r2SCAN+rVV10 predicts that SiH(NMe2)3 adsorbed on hydroxylated monoclinic HfO2(-111), with 2.3 terminal OH, 2.3 bridging OH and 2.3 H2O per nm² (coverage 0.76 per nm², intact) (remark: not checked against measurements) has an adsorption energy (negative if bound) of -0.99 eV.